## (110) AgZrHf surface (#107), film 11.3 angstroms in thickness
PET-OMat-S (machine-learned potential) results
specific surface energy: 1.66 J/m2

## (11-20) In2Pd4LaMg surface (#166), film 9.1 angstroms in thickness
DFT (LDA) results
density of electronic states g(E) within roughly 0.2 eV on either side of the Fermi level: 0.553 states/eV per atom

## AlGa2Mg3, (010)-oriented film, film thickness ca. 7 Å, Miller indices {001} in the underlying tetragonal lattice, Ag substitution at the outermost Mg positions
hybrid DFT (HSE06) results
calculated E_gap: 0.00 eV

## Au8CuSn2 (C2/m)
WC results
density of electronic states g(E) within roughly 0.4 eV on either side of the Fermi level: 0.321 states/eV per atom